Computed values

Compound & Case & Method & Remark & BE(Rh 3d5/2) relative to the Fermi edge with single-line experimental calibration [eV] & Rh 3d5/2 CLS relative to the substrate component [eV] \\
\hline
adsorbate-free Rh(111) & surface Rh atom (bonded to 9 Rh, and to O of the adsorbate; level with the adsorbate-free surface's top heavy atom; one of 2 alike) beside intact adsorbed CF3COOH, 1.01 nm⁻² coverage & PBEsol ΔSCF on r2SCAN+rVV10 geometries & its lab check passed, but had no case like this & 307.00 & -0.22 \\